tetragonal AgGaS$_2$ (relaxed from the Cc phase) was studied in PBE (remark: doubtful), where its static dielectric constant κ equals 11. When AgGaS2 (I-42d) is measured, the static permittivity is 8.37 (chalcopyrite).